According to LAK on r2SCAN geometries, an O atom (bonded to 3 In; 3.26 Å from the defect) at an O vacancy holding one H (charge +1; as H on metal; the missing O was bonded to 4 In; nearest metals In at 2.2 Å, In at 2.3 Å, In at 2.5 Å, In at 2.5 Å and Ga at 3.5 Å) in low-density amorphous InGaZnO4 (5.53 g/cm³) (remark: such values missed their lab check; a learned potential made the glass) has a quadrupole coupling C_Q of ¹⁷O of 4.63 MHz.